1. Br2F6K3Os (C2/m, #12): r2SCAN shifted to the HSE06 gap computed absorption onset relative to the band gap 0.10 eV, energy at which direct absorption first reaches 10 per micrometre 5.74 eV, α_dir(589 nm) 0.24 per μm, ideal solar cell efficiency for a 0.5 μm thick absorber with direct absorption only 11.4 %